{"compound": "Ag2P2TeS5", "space_group": "Cm, #8", "method": "PET-OMat-S (machine-learned potential)", "bulk modulus [GPa]": 11}
{"compound": "ordered Ta0.5Nb0.5", "space_group": "Pm-3m, #221", "method": "DFT-PBE", "bulk modulus [GPa]": 179}
{"compound": "GaInPAs", "space_group": "Pmm2, #25", "method": "DFT (LDA)", "bulk modulus [GPa]": 72}
{"compound": "CdZn4S4Te", "space_group": "R3m", "method": "Stillinger-Weber (force field)", "bulk modulus [GPa]": 96}
{"compound": "GaInSc2O6", "space_group": "P-3m1, #164", "method": "DFT-PBEsol", "bulk modulus [GPa]": 168}
{"compound": "TaNbN2", "space_group": "C2", "method": "PET-OMAD-S (machine-learned potential)", "bulk modulus [GPa]": 305}
{"compound": "rocksalt PbSe", "method": "DFT-PBE", "bulk modulus [GPa]": 46, "expt.": "bulk modulus = 54 GPa (cubic, from single-crystal elastic constants)"}
{"compound": "Zn3CdMgSe5", "space_group": "Imm2, #44", "method": "PET-OMat-S (machine-learned potential)", "bulk modulus [GPa]": 51}
{"compound": "SnSi3Ge2C2", "space_group": "Cm", "method": "PET-MAD-S 1.6 (machine-learned potential)", "bulk modulus [GPa]": 105}
{"compound": "CdAsSe3", "space_group": "R-3, #148", "method": "r²SCAN+D3(BJ)", "bulk modulus [GPa]": 28}
{"compound": "Cd2Zn3S3Te2", "space_group": "R3m", "method": "DFT-PBEsol", "bulk modulus [GPa]": 56}
{"compound": "CoCu", "space_group": "P2/m", "method": "SevenNet-0 (machine-learned potential)", "bulk modulus [GPa]": 164}